Simulation summary

When aqueous [TiO(H2P2O7)(H2O)3] (distorted octahedral, singlet, ligand bound by 2 phosphoryl O, protonated at phosphoryl O ×2; ligand, in any protonation state: pyrophosphate) is calculated with B3LYP-D4/C-PCM with no outer waters, the bond length from Ti to the ligand's phosphoryl O is 1.976 Å, the bond distance between titanium and the oxo oxygen is 1.630 Å, the shortest Ti–O_w bond distance is 2.105 Å and the greatest titanium–oxygen bond length to an aqua ligand is 2.463 Å.